Simulation summary

orthorhombic YSn3 (Amm2, orthorhombic)
functional: r2SCAN
volume: 27.0 A^3/atom

cubic Rb2KInH6 (Fm-3m, cubic)
functional: r2SCAN
volume: 18.1 A^3/atom

trigonal Ba3Cu2RuO9 (P-3m1, trigonal)
functional: r2SCAN
volume: 12.7 A^3/atom

rhombohedral Ca2Pd6BSb (R-3m, rhombohedral)
functional: r2SCAN
volume: 18.7 A^3/atom

Cs3RbK2Bi2 (P3m1)
functional: r2SCAN+rVV10
volume: 50.8 A^3/atom

monoclinic Co3RhTe8 (C2/m, monoclinic)
functional: r2SCAN+rVV10
volume: 22.9 A^3/atom

monoclinic Ti4Nb2Sn3C3 (C2/c, monoclinic)
functional: r2SCAN
volume: 15.2 A^3/atom

CsKBr2F2 (I4mm)
functional: r2SCAN+rVV10
volume: 26.8 A^3/atom